According to HSE06 hybrid DFT, a (110)-oriented B20 PdAl surface (10.3 Å film) (remark: doubtful: it includes the strain energy of another functional's geometry) has a specific surface energy of 1.86 J/m^2.
At the MS-B86bl level, a (010)-oriented Ag3SF2 surface (space group Immm) (7.3 Å film) (remark: doubtful: it includes the strain energy of another functional's geometry) shows a specific surface energy of 0.16 J/m^2.
At the rigid-ion Morse (force field) level, a (001)-oriented ZrSnO4 surface (space group C2/c) (5.7 Å film) shows a specific surface energy of 2.29 J/m^2.
At the WC level, a (100)-oriented Mg2HgZnS4 surface (space group I-42m) (11.3 Å film) (remark: doubtful: it includes the strain energy of another functional's geometry) shows a specific surface energy of 1.25 J/m^2.
According to DFT (PBEsol), a (010)-oriented CuBiO2 surface (space group C2/m) (5.4 Å film) has a specific surface energy of 0.50 J/m^2.
At the r2SCAN meta-GGA level, a (11-20)-oriented HfNbCS surface (space group P-6m2) (5.0 Å film) shows a specific surface energy of 2.18 J/m^2.
At the MS0 level, a (100)-oriented BaMg2AgZn surface (space group I4mm) (9.1 Å film) (remark: doubtful: it includes the strain energy of another functional's geometry) shows a specific surface energy of 0.66 J/m^2.
According to MACE-MPA-0 (machine-learned potential), a (110)-oriented TiAuAl surface (space group I4mm) (8.3 Å film) has a specific surface energy of 1.33 J/m^2.
At the DFT (PBEsol) level, a (110)-oriented BaSrPt surface (space group F-43m) (5.3 Å film) shows a specific surface energy of 0.49 J/m^2.
According to PET-OMAD-S (machine-learned potential), a (11-20)-oriented Mg3Y4Bi surface (space group R-3m) (5.3 Å film) has a specific surface energy of 0.86 J/m^2.
At the optPBE-vdW level, a (0001)-oriented Fe2Co3 surface (space group R-3m) (10.1 Å film) (remark: not the ground state; doubtful: it includes the strain energy of another functional's geometry) shows a specific surface energy of 2.37 J/m^2.
At the MACE-MPA-0 (machine-learned potential) level, a (110)-oriented MoRh2Al surface (space group P4/mmm) (7.9 Å film) shows a specific surface energy of 2.28 J/m^2.
According to DFT (PBEsol), the (001) surface of KTlCl4 (space group I41/a) (11.3 Å film) has a specific surface energy of 0.08 J/m^2.
At the r2SCAN meta-GGA level, the (110) surface of HfMnAu4 (space group P4/mmm) (9.8 Å film) (remark: doubtful: it includes the strain energy of another functional's geometry) shows a specific surface energy of 1.15 J/m^2.
According to HSE06 hybrid DFT, the (0001) surface of Mg2Ga (space group P63/mmc) (7.2 Å film) (remark: doubtful: it includes the strain energy of another functional's geometry) has a specific surface energy of 0.61 J/m^2.
At the HSE06 hybrid DFT level, the (11-20) surface of FeIr2Pd (space group R-3m) (5.4 Å film) (remark: doubtful: it includes the strain energy of another functional's geometry) shows a specific surface energy of 2.48 J/m^2.